Computed values

Compound & Symmetry & Case & Method & Remark & Result \\
\hline
Ti3SiC2 & P63/mmc & Sb hopping between interstitial positions & r²SCAN & not checked against measurements; a lower path may be missing & migration barrier (within the (001) plane) 1.60 eV; solution energy at the highest saddle (against bulk Sb) 3.05 eV \\
clean Si(001)-(2×1) surface & - & neutral C atom on Si's site, lateral cell area of 2.36 nm² & rev-vdW-DF2//r2SCAN+rVV10 & r2SCAN+rVV10 missed its lab check & segregation energy from the ninth atomic layer to the second atomic layer (negative if favourable) -0.23 eV \\
gas-phase abstraction Co(EtCp)2 + H → Co(cyclo[C(CHCH3)CHCHCHCH])(EtCp) + H2 & - & - & transition-state theory with Eckart tunneling on ωB97M-V//ωB97X-D3(BJ) & not checked against measurements & log10 of the reaction probability per collision (100 °C, high-pressure limit) -4.2; log10 of the reaction probability per collision (200 °C, high-pressure limit) -3.8; log10 of the reaction probability per collision (300 °C, high-pressure limit) -3.5; log10 of the reaction probability per collision (400 °C, high-pressure limit) -3.3 \\
step Ru(1,3-CHD)(CO)* ⟶ Ru(CO)* + 1,3-CHD* on the (0001) surface of Ru & - & chd: 1,3-cyclohexadiene & harmonic transition-state theory on RPBE//rev-vdW-DF2 & an adsorbate's ring lies on the surface, and has nearly left its metal; close to its periodic image, so may depend on the cell's size; DFT didn't follow the whole path & log10 of the forward rate constant in s⁻¹ (200 °C) 3.9; log10 of the forward rate constant in s⁻¹ (300 °C) 5.5; log10 of the forward rate constant in s⁻¹ (400 °C) 6.6 \\
unpassivated surface of amorphous Al2O3 & - & etch step CF3I(g) → CF3 (on 1 O) + I (on 1 Al), with the surface's O-Al and O-Al formed, and O-Al parted (CF3I breaking its C-I bond), 1.11 nm² slab model & r2SCAN+rVV10 & one patch of a glass that a learned potential made & change in the cell's outward dipole (with the products adsorbed, from the surface before the step) -0.51 e Å \\
NiF2(110) & - & reaction NiBr* + F* + HBr(g) → NiBr2* + HF(g) at a top Ni atom (originally bonded to 5 F), 1.20 nm² cell & r2SCAN+rVV10 & not checked against measurements; a state may be metastable & reaction energy of the ligand's uptake -0.53 eV \\
non-crystalline In–Ga–Zn oxide with [In]:[Ga]:[Zn] = 2:1:1 & - & In atom (bonded to 6 O; 2.45 Å from the defect) at interstitial H (charge +1; as a hydroxyl; nearest metals In at 2.5 Å, In at 2.5 Å, Ga at 2.5 Å, Ga at 2.5 Å and In at 2.9 Å) & LAK on r2SCAN geometries & such values missed their lab check, which had only other elements; a learned potential made the glass & quadrupole coupling C_Q of ¹¹⁵In -117 MHz \\
CO2 adsorbate on F-modified α-cristobalite SiO2(101) (F: 4.9 nm⁻²) & - & coverage 0.61 × 10¹⁴ cm⁻², molecular state & r2SCAN+rVV10 & - & deformation energy of the surface 0.01 eV; deformation energy of the adsorbate 0.00 eV; interaction energy of the deformed adsorbate and surface -0.25 eV; nonlocal dispersion term of the adsorption energy -0.12 eV; zero-point energy change on adsorption 0.01 eV; highest harmonic wavenumber of the adsorbate 2410 cm-1 \\
TiC & Fm-3m & Os_C, rich limits from the elemental reference phases or the onset of spontaneous vacancy formation, neglecting secondary compound phases & r²SCAN & not checked against measurements & solution energy (Ti-rich, Os from bulk Os) 6.32 eV; solution energy (C-rich, Os from bulk Os) 7.12 eV \\
hydroxylated wurtzite ZnO(0001), with 5.6 bridging OH per nm² & - & surface O atom (bonded to 2 H and Zn; donating 2 H bonds to O; 0.6 Å above the adsorbate-free surface's top heavy atom) beside reacted Si2Cl6 (split into Cl5Si2 (on O) and Cl (on Zn)), coverage 0.92 per nm² & r2SCAN ΔSCF on r2SCAN+rVV10 geometries & its lab check passed, but had no case like this; the slab has an unscreened polarization field; the slab's own field lowers the top's lines by roughly 0.2 eV against the substrate's; other products may be lower & core-level O 1s binding energy (from the vacuum level of the adsorbate-free surface, calibrated to one measured line) 535.98 eV; core-level O 1s binding-energy shift (relative to the substrate's own line) 2.71 eV; initial-state part of the O 1s shift (relative to the substrate's own line) 0.95 eV \\
Mo3Si & Pm-3n & randomly placed interstitial O atoms, concentration of 3.1 per 100 host sites & PBEsol & the interstitials may not be on their most stable site & typical distance from O to the nearest O 4.11 Å; typical distance from O to the nearest Si 1.68 Å; typical distance from O to the nearest Mo 2.03 Å; typical distance from Si to the nearest Si 4.15 Å; typical distance from Si to the nearest Mo 2.67 Å; typical distance from Mo to the nearest Mo 2.43 Å \\
amorphous indium-zinc oxide (1:2 In:Zn) & - & O atom (bonded to 1 In and 4 Zn; to 1 In and 3 Zn without the defect; 3.97 Å from the defect) at an O vacancy (charge +2; the missing O was bonded to 2 In and 2 Zn; nearest metals Zn at 2.2 Å, Zn at 2.7 Å, In at 2.8 Å, In at 3.0 Å and Zn at 3.1 Å) & r²SCAN & not checked against measurements; a learned potential made the glass; without the cell's charged background, about 0.2 eV higher per unit of positive charge; with the core hole its sign may differ & initial-state O 1s binding-energy shift (relative to its element's mean in the defect-free film) -0.01 eV; initial-state O 1s binding-energy shift (relative to the same atom without the defect) 0.13 eV \\
V_O with added F near the a-HfO2/a-Al2O3 interface & - & depth in a-Al2O3 = 5.0 Å, relative to interface 1 & HSE06 & one site in one model; not checked against measurements & binding energy (positive if bound) relative to interstitial F 5.5 Å into the amorphous Al2O3 (Fermi level at the CBM of amorphous HfO2) -1.65 eV \\
gaseous Mo((CH3)3CNH)((CH3)3CN)(NH2)Cl2 & - & - & ωB97X-D3(BJ) & - & dipole moment 8.13 D \\
monoclinic HfO2 & P21/c & Ti_Hf–Li_i, ground-state structure at each charge state q & HSE06 & not checked against measurements & relaxation volume (charge +1, Fermi level at the valence band top) -1.5 Å³; relaxation volume (charge +1, Fermi level at the conduction band bottom) -1.5 Å³; slope of the formation energy with tensile biaxial strain in the (001) plane (charge +1, Fermi level at the valence band top) 104 meV/%; slope of the formation energy with tensile strain under uniaxial stress along [100] (charge +1, Fermi level at the valence band top) 37 meV/% \\
β-Si3N4 & P63/m & Pt_i, neutral defects, 1 × 10²⁰ cm⁻³, directionally averaged & r2SCAN + T-matrix and Boltzmann transport & this method missed its lab check; may not be converged in the phonon mesh; the change in the bonds probably reaches beyond the atoms calculated; this method makes the pure crystal's conductivity far too high; a defect's relative effect may be much too large & reduction of the lattice thermal conductivity at 300 K 50 % \\
amorphous indium-gallium oxide (3:1 In:Ga) & - & O atom (bonded to 4 In; 2.94 Å from the defect) at an O vacancy (charge +2; the missing O was bonded to 4 In; nearest metals In at 2.5 Å, In at 2.6 Å, In at 2.7 Å, In at 2.8 Å and Ga at 2.9 Å) & LAK on r2SCAN geometries & such values missed their lab check; a learned potential made the glass & quadrupole coupling C_Q of ¹⁷O 2.40 MHz \\
La2O3(0001) (hexagonal, hydroxylated, 10.0 OH/nm²) & - & C atom (in C2H3O2; bonded to 3 H and C) of the adsorbed product of the step OH* + AcOH → OAc* + H2O, surface coverage 0.83 nm⁻² & r2SCAN ΔSCF on r2SCAN+rVV10 geometries & not checked against measurements; one of several forms of this termination; the surface is metastable, as it has a lower form; the product may have lower forms; a little less sure, as it converged slowly & core-level C 1s binding-energy shift (relative to C bonded to 3 H and C in gaseous AcOH) -1.82 eV; final-state (screening) part of the C 1s shift (relative to C bonded to 3 H and C in gaseous AcOH) -1.22 eV \\
the gas-phase protolysis MoCl3F + HF → MoCl2F2 + HCl & - & - & ωB97X-D3(BJ) & - & activation entropy at 298 K and 1 bar (from separated reactants, triplet path) -141.4 J/(mol K); zero-point contribution to the activation enthalpy (from separated reactants, triplet path) 4.6 kJ/mol \\
NbAl3 & I4/mmm & Cl hopping between interstitial positions & r2SCAN+rVV10 on rescaled r2SCAN geometries & not checked against measurements & migration barrier for diffusion within the (001) plane (without zero-point energy) 0.68 eV; migration barrier for diffusion within the (001) plane (with zero-point energy from r2SCAN) 0.67 eV \\
monoclinic Ga2O3 & - & Fe_Ga–Sn_Ga, charge +1, spin 5/2, on the Ga site with 6 O at a mean 2.00 Å and the Ga site with 6 O at a mean 2.00 Å, about C1 symmetry, nucleus: Sn with 6 O at 2.01 to 2.10 Å, part of the defect, 3.19 Å from the atom with the most spin & HSE06 & the isotropic part lacks core polarization & principal ¹¹⁹Sn hyperfine value (smallest in size) 0.69 MHz; principal ¹¹⁹Sn hyperfine value (middle in size) 2.86 MHz; principal ¹¹⁹Sn hyperfine value (largest in size) 3.38 MHz \\
Re single atom on defective free-standing 1H-WS2 monolayer with a four-atom vacancy (1 W + 3 neighbouring S) cut from the upper side & - & binding site reached from above the sheet & r2SCAN+rVV10 & this method missed its lab check & height above the sheet's mid-plane -0.11 Å \\
non-crystalline In–Ga–Zn oxide with [In]:[Ga]:[Zn] = 1:2:1 & - & O atom (bonded to 3 Ga; 3.70 Å from the defect) at an O vacancy (charge 0; the missing O was bonded to 1 In, 1 Ga and 1 Zn; nearest metals Ga at 1.6 Å, Zn at 1.8 Å, In at 2.5 Å, Zn at 3.2 Å and Ga at 3.3 Å) & r²SCAN & such values missed their lab check; a learned potential made the glass & quadrupole coupling C_Q of ¹⁷O 5.15 MHz; field-gradient asymmetry η 0.53 \\
reaction C2* → 2 C* on Si-terminated HfSi(210) (axes b < c < a) & - & - & RPBE//rev-vdW-DF2 & not checked against measurements; the surface itself rearranges & reaction energy (each species adsorbed separately) 1.08 eV \\